DFT results

* H diffusion along the coincidence interface of Ru(0001) with N-terminated wurtzite AlN(000-1), matched at 4:3 surface cells, rotated by 30°, AlN strained by 0.5% and 0.5%: RPBE (remark: the same calculation in r2SCAN missed its lab check; an idealized interface) energy of substitutional H relative to the lowest-energy H configuration there 0.51 eV, relative energy of interstitial H, referenced to the most stable H state there 0.00 eV
* diffusive transport of hydrogen along the Σ3[11̄0](111) symmetric tilt GB in aluminum (fcc): DFT-PBEsol (remark: the same calculation in r2SCAN missed its lab check) energy of substitutional H relative to the lowest-energy H configuration there 0.40 eV, relative energy of interstitial H, referenced to the most stable H state there 0.00 eV
* volume diffusion of hydrogen in molybdenum: DFT-PBEsol (remark: the same calculation in r2SCAN missed its lab check) energy of substitutional H relative to the lowest-energy H configuration there 1.92 eV, relative energy of interstitial H, referenced to the most stable H state there 0.00 eV
* H diffusion along the Σ3(112)[11̄0] symmetric tilt GB in bcc W: RPBE (remark: the same calculation in r2SCAN missed its lab check) energy of substitutional H relative to the lowest-energy H configuration there 2.24 eV, relative energy of interstitial H, referenced to the most stable H state there 0.00 eV
* H diffusion along the coincidence interface of Ir(111) with Al-terminated α-Al₂O₃(0001), matched at 3:1 surface cells, rotated by 30°, Al2O3 strained by -1.1% and -1.1%: RPBE (remark: the same calculation in r2SCAN missed its lab check; an idealized interface; the cell's two interfaces act on each other across the thin layer) energy of substitutional H relative to the lowest-energy H configuration there 0.80 eV, relative energy of interstitial H, referenced to the most stable H state there 0.00 eV